Computed values

Compound & Symmetry & Method & Bulk modulus [GPa] \\
\hline
Nb4Ni5Sn5 & I-4 & r²SCAN & 138 \\